Calculated properties

Crystal; Case; Theory; Result
first transition state in the aqueous cleavage of the Si-C bond of Si(OSiH3)3-CH3 (a cluster model of a low-k organosilicate) by water (helped by NH3); "3 further explicit waters, etchant at 1 mol/L, associative path; at this point: Si-O forms and H transfer"; B3LYP-D4/C-PCM; "Si–C_LG distance (LG: leaving group) 1.866 Å; magnitude of the imaginary wavenumber 516 cm^-1; d(Si–O) of the forming bond 1.944 Å; ∠(incoming group···central atom–leaving group) 89 °"
gaseous Si(vinyl)F; name: fluoro(vinyl)silicon; ωB97X-D3(BJ); "Si–C distance (center to ligand) 1.869 Å; d(Si–F) 1.624 Å; C–Si–F angle 100 °"
second transition state in the aqueous cleavage of the Si-C bond of Si(CH2SiH3)2(OH)-CH2SiH3 (a cluster model of SiC or SiCO) by HF2⁻; "3 further explicit waters, etchant at 1 mol/L, associative path; at this point: Si-C breaks and H transfer"; B3LYP-D4/C-PCM; "Si–C_LG distance (LG: leaving group) 2.700 Å; magnitude of the imaginary wavenumber 290 cm^-1"
reactant complex of the gas-phase reaction Al(CH3CH(CH3)O)(CH3)2 + cyclo[CH2SiH2CH2SiH2] → Al(CH2SiH2CH2SiH2CH3)(CH3CH(CH3)O)(CH3); "singlet; second reactant: a molecular model of a carbosilane ring of two Si; surface modeled: a low-k organosilicate"; ωB97X-D3(BJ); "Si-C internuclear distance for the bond formed in going from reactants to products 3.92 Å; Mayer bond order of the Si–C bond formed in the reaction 0.00"